Simulation summary

| Compound | Symmetry | System | Theory | Remark | b(⁹¹Zr) (axial hf coupling, A∥ = a + 2b) [MHz] |
|---|---|---|---|---|---|
| HfZrO4 (HZO) | Pc, monoclinic | Si_Hf-W_Hf pair, polar orthorhombic phase, Hf and Zr in alternate (001) planes, charge +1, spin 1/2, about C1 symmetry, nucleus: Zr with 7 O at 2.05 to 2.26 Å, 3.38 Å from the atom with the most spin | PBEsol on HSE06 geometries | hardly checked against measurements for such a metal; the isotropic part lacks core polarization | 0.76 |
| monoclinic zirconium dioxide | P21/c, monoclinic | Si_Zr-Si_Zr pair, charge -1, spin 1/2, about C1 symmetry, nucleus: Zr with 7 O at 2.08 to 2.46 Å, with the most spin | HSE06 | hardly checked against measurements for such a metal; this charge is never the stable one; the orbital term is left out, and may be large; the isotropic part lacks core polarization | -10.6 |